Calculated properties

[r²SCAN+rVV10] TiN(001)/MgO(001) stack (remark: this method failed a lab check: a work of adhesion's change between two substrates): work of separation = 0.550 J/m2, W_adh (upper limit 2 × metal surface energy) = 0.547 J/m2, Young's contact angle = 134 °
[r²SCAN+rVV10] Fm-3m MgO(100) on R-3m RbTbS2(0001): work of separation = 0.141 J/m2, shortest interatomic distance across the interface = 3.80 Å, interface dipole (ID) = 0.147 eV
[r²SCAN+rVV10] CaF2(111) (Fm-3m) grown on YOF(01-12) (R-3m), fit 2: work of separation = 1.47 J/m2, shortest interatomic distance across the interface = 2.32 Å, interface dipole (ID) = -0.305 eV
[r²SCAN+rVV10] SrSe(100) (Fm-3m) grown on ZrO2(111) (Fm-3m): work of separation = 0.590 J/m2, shortest interatomic distance across the interface = 2.55 Å, interface dipole (ID) = -0.671 eV
[r²SCAN+rVV10] Cmcm SrSn(111) on R-3 BaSnF6(11-20) (remark: this method failed a lab check: work of separation): work of separation = 0.555 J/m2
[r²SCAN+rVV10] MgBr2(0001) (P-3m1) grown on NaBiO3(0001) (R-3): work of separation = 0.218 J/m2, shortest interatomic distance across the interface = 2.91 Å, interface dipole (ID) = 0.319 eV
[r²SCAN+rVV10] CaSe(100) (Fm-3m) grown on SrZrO3(100) (Pm-3m), fit 2: work of separation = 0.845 J/m2, shortest interatomic distance across the interface = 2.38 Å, interface dipole (ID) = 0.511 eV
[r²SCAN+rVV10] TiN(100) (Fm-3m) grown on WB(001) (I4_1/amd): work of separation = 3.77 J/m2, shortest interatomic distance across the interface = 2.12 Å, work function difference (film minus the substrate) = -1.67 eV
[r²SCAN+rVV10] Fm-3m HfN(100) on Fm-3m MgO(100) (remark: this method failed a lab check: work of separation): work of separation = 0.728 J/m2
[r²SCAN+rVV10] Fm-3m Pt(111) on P63/mmc V2AlC(0001), fit 2: work of separation = 6.03 J/m2, shortest interatomic distance across the interface = 2.35 Å, work function difference (film minus the substrate) = 0.958 eV
[r²SCAN+rVV10] P63/mmc Co(10-11) on P-6m2 WC(10-11), fit 2: work of separation = 4.71 J/m2, shortest interatomic distance across the interface = 2.08 Å, work function difference (film minus the substrate) = 0.591 eV
[r²SCAN+rVV10] Ni3Sn4(001) (C2/m) grown on NaCl(100) (Fm-3m) (remark: this method failed a lab check: work of separation): work of separation = 0.288 J/m2
[r²SCAN+rVV10] Pnma YF3(010) on Pnnm In4Te3(010): work of separation = 0.214 J/m2, shortest interatomic distance across the interface = 2.60 Å, interface dipole (ID) = -0.0305 eV
[r²SCAN+rVV10] Fm-3m Cu(100) on Fm-3m ThP(100): work of separation = 2.22 J/m2, shortest interatomic distance across the interface = 2.46 Å, work function difference (film minus the substrate) = 1.70 eV
[r²SCAN+rVV10] LiBr(100) (Fm-3m) grown on SiS2(110) (Ibam): work of separation = 0.196 J/m2, shortest interatomic distance across the interface = 2.80 Å, interface dipole (ID) = 0.687 eV
[r²SCAN+rVV10] Hf(0001) (P6_3/mmc) grown on C(0001) (P6_3/mmc): work of separation = 1.68 J/m2, shortest interatomic distance across the interface = 2.34 Å, work function difference (film minus the substrate) = 0.301 eV
[r²SCAN+rVV10] PtCoO2(0001) (R-3m) grown on ThN(111) (Fm-3m), fit 2: work of separation = 6.66 J/m2, shortest interatomic distance across the interface = 2.61 Å, work function difference (film minus the substrate) = 1.76 eV
[r²SCAN+rVV10] TiN(100) (Fm-3m) grown on Li2ZrF6(10-10) (P-31m) (remark: this method failed a lab check: work of separation): work of separation = 0.481 J/m2
[r²SCAN+rVV10] ScTaO4(110) (P2/c) grown on BN(110) (F-43m): work of separation = 1.76 J/m2, shortest interatomic distance across the interface = 1.49 Å, interface dipole (ID) = -1.69 eV
[r²SCAN+rVV10] LiNbO3(11-20) (R3c) grown on HfZrO4(110) (P-1) [baddeleyite (110)]: work of separation = 2.11 J/m2, shortest interatomic distance across the interface = 2.00 Å, interface dipole (ID) = 1.25 eV
[r²SCAN+rVV10] ZrSi(001) (Cmcm) grown on MnPt(110) (P4/mmm): work of separation = 3.25 J/m2, shortest interatomic distance across the interface = 2.35 Å, work function difference (film minus the substrate) = -0.880 eV
[r²SCAN+rVV10] KBr(100) (Fm-3m) grown on GaSe(0001) (P-6m2): work of separation = 0.203 J/m2, shortest interatomic distance across the interface = 3.73 Å, interface dipole (ID) = -0.206 eV
[r²SCAN+rVV10] P63/mmc V2AlC(0001) on Fm-3m MgO(100), fit 2 (remark: this method failed a lab check: work of separation): work of separation = 0.924 J/m2
[r²SCAN+rVV10] LiF(100) (Fm-3m) grown on GeO2(110) (P4_2/mnm), fit 3: work of separation = 0.429 J/m2, shortest interatomic distance across the interface = 2.05 Å, interface dipole (ID) = 0.0427 eV
[r²SCAN+rVV10] Rh(001)/Sc2Si2O7(111) stack (remark: this method failed a lab check: a work of adhesion's change between two substrates): work of separation = 1.24 J/m2, W_adh (upper limit 2 × metal surface energy) = 1.24 J/m2, Young's contact angle = 127 °
[r²SCAN+rVV10] F-43m InP(100) on Fm-3m PbS(100): work of separation = 0.790 J/m2, shortest interatomic distance across the interface = 2.75 Å, interface dipole (ID) = 0.535 eV
[r²SCAN+rVV10] Ag(111) (Fm-3m) grown on TiO2(100) (P4_2/mnm) (remark: this method failed a lab check: work of separation): work of separation = 0.582 J/m2
[r²SCAN+rVV10] Li2O(111) (Fm-3m) grown on Cs2O(0001) (R-3m): work of separation = 0.184 J/m2, shortest interatomic distance across the interface = 2.92 Å, interface dipole (ID) = -0.0861 eV
[r²SCAN+rVV10] Rh(001)/Y2Si2O7(110) stack (remark: this method failed a lab check: a work of adhesion's change between two substrates): work of separation = 1.35 J/m2, W_adh (upper limit 2 × metal surface energy) = 1.35 J/m2, Young's contact angle = 124 °
[r²SCAN+rVV10] ZnF2(101) (P4_2/mnm) grown on ZrO2(110) (P2_1/c): work of separation = 1.50 J/m2, shortest interatomic distance across the interface = 1.88 Å, interface dipole (ID) = 1.29 eV
[r²SCAN+rVV10] P63/mmc Ti(0001) on Fd-3m C(110), fit 2 (remark: this method failed a lab check: work of separation): work of separation = 6.47 J/m2
[r²SCAN+rVV10] Sr(10-11) (P6_3/mmc) grown on AlN(10-10) (P6_3mc) (remark: this method failed a lab check: work of separation): work of separation = 1.53 J/m2